Simulation summary

Formula, Theory, In-N bond length to the leaving ligand in the reactant [angstrom], Total Mayer-Wiberg bond order to the leaving ligand, Relaxed force constant of the dissociating bond [N/m], net charge on the dissociating ligand in the undissociated reactant from Bader analysis [e], Electronic dissociation energy to unrelaxed fragments [kJ mol⁻¹]
gas-phase reaction InH3(NH2Me) → InH3 + MeNH2, PBE0-D3(BJ), 2.373, 0.37, 71, 0.11, 100